First-principles data

The reaction Si-O + H2 → Si-H + H-O of one molecule with one Si-O bond in a-SiO2 (breaking one 1.62 Å bond, chosen for its low saddle-point energy, between an attacked Si with 4 O ligands and a leaving O linking 2 Si at an angle of 132°) was studied in PBE0-D3(BJ) on r2SCAN+rVV10 geometries (remark: not checked against measurements; a learned potential made the glass), where its E(pre-reaction complex) − E(empty glass) − E(free molecule) equals -0.13 eV.

Within RPBE//rev-vdW-DF2, CH2NH adsorbed on the Ir (111) facet (remark: the same calculation in rev-vdW-DF2 missed its lab check) is found to have an E_ads (negative if bound) of -1.00 eV and a formation energy taking CH4(g), NH3(g) and H2(g) as reference states of 1.46 eV.

polar orthorhombic (Pca21) ZrO2 with Sc on 6.25% of the cation sites and compensating vacancies on 1.56% of the O sites ((001) film at -2% biaxial strain, one quasi-random Zr30Sc2O63 cell, uniform polarization reversal with the polar and spacer layers swapping roles) was studied in r2SCAN+rVV10, where its mean anion displacement relative to the cations equals 0.563 Å and its effective charge of an anion over its travel equals -2.05 e.

A surface Ni atom (bonded to 6 Al and 3 Ni, and to C of the adsorbate; level with the adsorbate-free surface's top heavy atom) beside intact adsorbed acetone on clean (110)-oriented NiAl surface (surface concentration Γ = 1.08 nm⁻²) was studied in r2SCAN+rVV10, where its smallest bond length d(Ni–Al) equals 2.33 Å, its length of the longest nickel–aluminum bond equals 2.76 Å, its shortest Ni–Ni bond equals 2.76 Å, its d_max(Ni–Ni) equals 2.92 Å and its r(Ni_surf–C_ads) equals 1.96 Å.